AuPTeI (Pmc21); r2SCAN (remark: doubtful: it includes the strain energy of another functional's geometry); formation energy: -0.01 eV per atom